## diamond-cubic Ge (Fd-3m), Bi on Ge's site next to C on Ge's site, in its lowest form at each charge
DD-r2SCAN results
transition level above valence band (0/-1): 0.55 eV
pressure coefficient of the transition level's height above the valence band (0/-1): 17 meV/GPa
pressure coefficient of the transition level's depth below the conduction band (0/-1): 32 meV/GPa

## H₃PO₄-mediated Hf–O bond scission in the HfO₂ model cluster Hf(OH)₃-OHf(OH)₃ in water, microsolvated by 4 extra waters, 1 mol/L etchant, metal binds the entering ligand first
PBE0-D3(BJ)/SMD//B3LYP-D4 results
remark: this method missed its lab check; the metal has fewer neighbors than in many solids, so may react far more easily than its film; the metal may hold too few waters; ωB97M-V's barriers on metals are below measured ones; forms with a further bridge, which can be much lower, were left out
Gibbs energy barrier at 25 °C (largest rise from the reactants or any minimum reached first): 47.2 kJ/mol
log10 of the Eyring rate per bond in s⁻¹ (25 °C, 1 mol/L of etchant): 4.5

## hydroxylated monoclinic HfO2(-111), with 2.3 terminal OH, 2.3 bridging OH and 2.3 H2O per nm², surface Hf atom (bonded to 7 O; 2.0 Å below the adsorbate-free surface's top heavy atom) beside reacted HCl (split into Cl (on Hf) and H (on O)), coverage 0.76 per nm²
r2SCAN ΔSCF on r2SCAN+rVV10 geometries results
remark: its lab check passed, but had no case like this; its calibration, in a metal, may not carry over; other products may be lower; less sure for a transition metal in a compound
core-level Hf 4f7/2 binding energy (from the vacuum level of the adsorbate-free surface, calibrated to one measured line): 21.11 eV

## the sublimation 1/2 Zn2(C9H18NO)2(Et)2(s) → ZnC11H23NO(g) (C9H18NO has SMILES CC1(C)CCCC(C)(C)N1[O-]), molecular crystal, space group P-1, 1 formula unit per primitive cell, an ordered model of a disordered crystal
rev-vdW-DF2 results
remark: this method missed its lab check on differences between like compounds
change in zero-point energy on sublimation: -1.1 kJ/mol

## Al(CH₃)₂Cl* + Ti(CH₃)Cl₃* -> Al(CH₃)₂Cl₂* + Ti(CH₃)Cl₂* on Al-terminated Al₃Ti (110)
rev-vdW-DF2 results
remark: further bonds break past the saddle
Ti-Cl distance in the transition state (breaking bond): 3.42 Å
Al-Cl distance in the transition state (forming bond): 2.79 Å
magnitude of the transition state's imaginary frequency (rigid slab): 71 cm-1
net Bader charge on the adsorbate in the transition state: -2.65 e
zero-point correction to the forward barrier: -0.01 eV

## gas-phase ion-pair formation e⁻ + Zr(NCO)(NMe2)3 → Zr(NMe2)3⁺ + NCO⁻ + e⁻
PBE0-D3(BJ)//ωB97X-D3(BJ) results
remark: not checked against measurements
thermochemical threshold energy at 0 K: 7.11 eV

## SiH₂(CH₃)₂ on W(110)
detailed balance with unit sticking on optB88-vdW//rev-vdW-DF2 results
remark: the same calculation in rev-vdW-DF2 missed its lab check on binding energies
log10 of the desorption rate constant in s⁻¹ (200 °C): -5.7
log10 of the desorption rate constant in s⁻¹ (300 °C): -1.8
log10 of the desorption rate constant in s⁻¹ (400 °C): 0.9

## the gas-phase abstraction Cu(acac)2 + O → Cu(CH3C(O)CHC(CH2)O)(acac) + OH, acac: acetylacetonate
ωB97X-D3(BJ) results
activation entropy at 298 K and 1 bar (from separated reactants, doublet path): -149.2 J/(mol K)
zero-point contribution to the activation enthalpy (from separated reactants, doublet path): -10.0 kJ/mol

## zinc-blende GaAs (F-43m), Pd on Ga's site, net spin 3 μB at charge 0 and 2 μB at charge -1
DFT-HSE06 results
remark: the spin is unsure; such energies were too low in their lab check
vertical emission energy if radiative (electron capture at charge 0): 0.66 eV
vertical photoionization energy (electron release from charge -1): 0.97 eV
vertical emission energy if radiative (hole capture at charge -1): 0.38 eV
vertical photoionization energy (hole release from charge 0): 0.70 eV

## bare tetragonal SrTiO3(001), SrO-ended, ordered monolayer of the amine C6H7N (R-NH2 → RNH2*, R = phenyl)
optB88-vdW on rev-vdW-DF2 geometries results
remark: not checked against measurements; a small difference, which magnifies errors; at one density or more, protons moved, so the layer isn't quite the equation's product
reaction energy per added molecule (on going from 2.20 to 3.30 per nm², negative if favourable): -1.1 eV
reaction energy per added molecule (on going from 3.30 to 4.95 per nm², negative if favourable): -1.1 eV

## single Re atom on free-standing ML 1T-PtSe₂ with a top-bottom Se vacancy pair at the shortest possible separation
HSE06+rVV10 on r2SCAN+rVV10 geometries results
remark: the same calculation in r2SCAN+rVV10 missed its lab check; may not be converged
energy relative to the free atom (at the transition state for passing through): -4.40 eV

## amorphous indium-zinc oxide (1:3 In:Zn), O atom (neighbours Zn at 1.86 Å (which has 3 O), Zn at 1.95 Å (4 O), Zn at 2.02 Å (4 O), Zn at 2.12 Å (5 O); 2.69 Å from the defect) at an O vacancy (charge +2; the missing O was bonded to 1 In and 3 Zn; nearest metals Zn at 2.2 Å, Zn at 2.4 Å, Zn at 2.4 Å, In at 2.6 Å and Zn at 3.1 Å)
r2SCAN with a full core hole results
remark: such values missed their lab check; a learned potential made the glass
shift of the onset of the O K-edge absorption (relative to the same atom without the defect): -0.14 eV
shift of the centroid of the O K-edge absorption (relative to the same atom without the defect): 0.58 eV

## amorphous In-Ga-Zn-O (In:Ga:Zn = 2:1:2), O atom (of a hydroxyl; neighbours Zn at 2.03 Å (which has 5 O), Zn at 2.20 Å (4 O), In at 2.28 Å (5 O); H at 0.968 Å; 0.97 Å from the defect) at interstitial H (charge +1; as a hydroxyl; nearest metals Zn at 2.5 Å, Zn at 2.6 Å, In at 2.8 Å, In at 2.8 Å and In at 3.2 Å), 1 eV broadening applied, energy calibrant: measured ZnO peak
LAK with a full core hole on r2SCAN geometries results
remark: not checked against measurements; a learned potential made the glass; includes a lasting rearrangement of the glass
peak cross-section of the O K-edge absorption (1st of 3 peaks): 1.10 Mb
peak cross-section of the O K-edge absorption (2nd of 3 peaks): 0.88 Mb
peak cross-section of the O K-edge absorption (3rd of 3 peaks): 0.41 Mb

## TS1 structure for attack of HF on WO₂(OH)-OWO₂OH (a molecular model of WO₃) leading to W–O cleavage in water, no further explicit waters, etchant at 1 mol/L, a path on which the metal first binds the new group; at this point: W-F forms and H transfer
B3LYP-D4/C-PCM results
W-O distance (bond to the leaving group): 1.973 Å
magnitude of the imaginary frequency: 540 cm-1
W-F distance (forming bond): 2.276 Å
angle between the forming bond and the bond to the leaving group: 79 degrees

## reaction SiH3Cl* → SiH3* + Cl* on Si-terminated PtSi(011) (axes b < a < c) precovered with 3.8 CH2CHCH2 per nm², simulation cell of 1.58 nm² in the surface plane
r2SCAN+rVV10//rev-vdW-DF2 results
remark: not checked against measurements
reaction energy (each species adsorbed separately): -0.72 eV

## 4H-SiC, complex of fluorine at an interstitial site and silicon-site beryllium, 4H polytype, charge 0, spin 1/2, on the hexagonal site of Si, about Cs symmetry, nucleus: F with 1 C at 1.48 Å and 1 Be at 1.52 Å, part of the defect, 2.29 Å from the atom with the most spin
PBEsol on HSE06 geometries results
remark: in a test radical the isotropic part was over 25% off the all-electron value
isotropic ¹⁹F hyperfine coupling a: 425 MHz
axial ¹⁹F hyperfine coupling b (A∥ = a + 2b): 34.1 MHz

## CH₃C(CH)OH(a) → CH₃C(CH)O(a) + H(a) on CoSi₂(110)-Co/Si
RPBE//rev-vdW-DF2 results
activation barrier from the adsorbed reactant: 0.47 eV

## GaN, complex of a nitrogen interstitial and nitrogen-site arsenic, spin magnetic moments of 0 and 1 μB in charge states +3 and +2, respectively
DFT-r2SCAN results
remark: it has rearranged away from the named sites; one charge is never the lowest (negative U); such values missed their lab check
relaxation energy (charge +3, from the geometry of charge +2): 1.32 eV

## amorphous indium-gallium oxide (1:5 In:Ga), O atom (bonded to 3 Ga at 1.84 to 1.97 Å), pristine, quenched model 8
r2SCAN with semicore states results
remark: such values missed their lab check; a learned potential made the glass
quadrupole coupling C_Q of ¹⁷O: 7.05 MHz

## Ga₂O₃ in the amorphous state, Ga atom (with a share of the trapped electrons; neighbours O at 1.88, 1.89 and 1.93 Å; nearest metal Ga at 2.45 Å; 5.11 Å from the defect) at interstitial H (charge -1; as a hydroxyl; nearest metals Ga at 2.3 Å, Ga at 2.5 Å, Ga at 2.7 Å, Ga at 2.8 Å and Ga at 3.0 Å)
LAK ΔSCF on r2SCAN geometries results
remark: not checked against measurements; a learned potential made the glass; metals trap two of the electrons; includes a lasting rearrangement of the glass; without the cell's charged background, about 0.2 eV higher per unit of positive charge
core-level Ga 2p binding-energy shift (relative to its element's mean in the defect-free film): -0.58 eV

## cubic RuAl (Pm3̄m), randomly distributed B interstitials, 6.1 for every 100 atomic sites of the perfect crystal
DFT-PBEsol results
typical distance from B to the nearest B: 3.65 Å
typical distance from B to the nearest Al: 2.00 Å
typical distance from B to the nearest Ru: 2.04 Å
typical distance from Al to the nearest Al: 2.92 Å
typical distance from Al to the nearest Ru: 2.55 Å
typical distance from Ru to the nearest Ru: 2.90 Å

## clean aluminum (111) surface, ordered monolayer of the phosphonic acid C10H6F17O3P (R-PO(OH)2 → RPO3* + H2, R = 1H,1H,2H,2H-perfluorodecyl)
rev-vdW-DF2 results
remark: not checked against measurements; a thicker slab binds a little more weakly; a small difference, which magnifies errors
reaction energy per added molecule (on going from 2.42 to 2.90 per nm², negative if favourable): -4.2 eV
reaction energy per added molecule (on going from 2.90 to 3.63 per nm², negative if favourable): -3.6 eV

## substitutional Sn on the Zr site in amorphous Cu₅₀Zr₅₀, unweighted average over sites
DFT-r2SCAN results
remark: this method missed its lab check; a learned potential made the glass; only 1 site gave a value; sites were chosen for an easy hop of the host's atom
activation energy of the vacancy hop relative to Zr's own (barrier difference less binding): 0.12 eV

## the gas-phase protolysis Sc(NH2)2Cl + NH3 → Sc(NH2)3 + HCl
PW6B95-D3(BJ)//ωB97X-D3(BJ) results
remark: the same calculation in ωB97M-V missed its lab check on transition metals' reaction enthalpies
reaction enthalpy at 298 K: 125.0 kJ/mol